Simulation summary

## zinc-blende GaSb in F-43m, vacancy of Ga next to interstitial H, charge -2, atom: Sb with 1 H at 1.70 Å and 3 Ga at 2.65 to 2.66 Å, 1.7 Å from the defect
r2SCAN ΔSCF results
remark: such values missed their lab check, which had only other elements; one k-point can split like atoms by about 0.3 eV
core-level Sb 3d binding-energy shift (relative to the perfect crystal): -0.03 eV
initial-state part of the Sb 3d shift (relative to the perfect crystal): -0.17 eV
final-state (screening) part of the Sb 3d shift (relative to the perfect crystal): 0.14 eV

## monoclinic InGaZnO4 (IGZO) in P2/m, antimony substitutional on gallium, Ga and Zn ordered in rows, charge 0, atom: Sb with 5 O at 2.02 to 2.26 Å, part of the defect
PBEsol ΔSCF on r2SCAN geometries results
remark: such values missed their lab check, which had only other elements
core-level Sb 3d binding-energy shift (relative to Sb on Ga's site at charge +2): -2.14 eV